DFT results

tetragonal LiLuO₂ (space group I4₁/amd) by PBE => lightest principal electron mass 0.35 m_e, electron effective mass in the heaviest direction 0.50 m_e, DOS effective mass of electrons mde 0.44 m_e, vertical energy gap from the conduction band edge to the next band up 0.82 eV, minimum CB to CB+1 separation ΔE_min around the CBM 0.76 eV, lowest hole effective mass in any crystal direction 0.78 m_e
orthorhombic SbSCl (antimony sulfochloride) (space group Pnma) by r2SCAN+rVV10 => lightest principal electron mass 0.30 m_e, electron effective mass in the heaviest direction 1.71 m_e, DOS effective mass of electrons mde 1.30 m_e, vertical energy gap from the conduction band edge to the next band up 0.32 eV, minimum CB to CB+1 separation ΔE_min around the CBM 0.18 eV, lowest hole effective mass in any crystal direction 0.55 m_e
LiBeSb (space group P63mc) by r2SCAN+rVV10 => lightest principal electron mass 0.26 m_e, electron effective mass in the heaviest direction 1.43 m_e, DOS effective mass of electrons mde 1.41 m_e, vertical energy gap from the conduction band edge to the next band up 1.04 eV, minimum CB to CB+1 separation ΔE_min around the CBM 0.65 eV, energy separation between the CBM and the opposite-spin conduction band edge 0.00 eV
tetragonal Ag₂CuTaSe₄ (space group P4̄2m) by PBE => lightest principal electron mass 0.66 m_e, electron effective mass in the heaviest direction 0.72 m_e, DOS effective mass of electrons mde 0.62 m_e, vertical energy gap from the conduction band edge to the next band up 0.45 eV, minimum CB to CB+1 separation ΔE_min around the CBM 0.36 eV, lowest hole effective mass in any crystal direction 0.69 m_e